DFT results

HfW2TiO8 (Pm), -1% uniaxial strain along [010]
functional: PET-OMat-S (machine-learned potential)
remark: doubtful: it relaxed to a cell whose proportions differ from the given one's by over 8%
energy relative to the unstrained structure: 1.016 meV/atom
σ (uniaxial, tension positive): -2.690 GPa